DFT results

Calculations on the (010) Cu2 Sn1 Te3 surface [Imm2] (slab thickness = 19.3 Å) with WC yield an E_vac − E_F of 4.5 eV.

Calculations on a slab cut parallel to the (11-20) plane of Cs2 I3 K1 (slab thickness ca. 10 Å, Miller indices {110} in the underlying cubic lattice, Na substitution at the outermost Cs positions) with DFT-HSE06 yield a calculated min. direct gap of 3.946 eV.

Calculations on ordered CdGeAs1.5P0.5 [C2] with DFT-r2SCAN yield a strong optical absorption onset E_onset at 10 μm⁻¹ of 1.634 eV, a reflectivity R(λ = 589 nm) of 41.65 %, a real part of the complex refractive index at 589 nm of 3.925, a k (589 nm) of 1.628, a real part of the complex refractive index at 193 nm of 1.399 and a k (193 nm) of 2.337.

With DFT-PBEsol, we obtain for the (11-20) surface of NiAl6 [R-3] (11.0 Å film) an E_vac − E_F of 4.0 eV.

With rVV10, we obtain for Au on the B site (AuB) (site 1 of 2) in B1 N1 [P-6m2] (with 5.56% gold) a total spin moment m_s of the cell of 2 μ_B and a maximum atom-resolved spin moment of 0.393 μ_B.

With HSE12s, we obtain for a neutral La-on-Ca antisite defect (LaCa) (next to 12 Ca) in Ca3 La2 [R-3m] (35-atom simulation cell) a N(E) within ~0.4 eV of E_F of 1.107 states/eV per atom.

Calculations on Se on the S site (SeS) (site 2 of 3) in Pb3 S4 Sn1 [Pmn2_1] (site fraction 1/16) with DFT-r2SCAN yield a unit-cell edge length a of 11.92 Å, a cell parameter along the b axis of 6.032 Å, a c lattice constant of 5.978 Å, an avg. dopant–NN distance (6 neighbors) of 3.042 Å and a volume change per atom of 0.561 %.

Calculations on B substituting for Zn in orthorhombic ZnSiN2 [Pna21] (1 in 8) with GAM yield a total spin moment m_s of the cell of 1 μ_B and a maximum atom-resolved spin moment of 0.078 μ_B.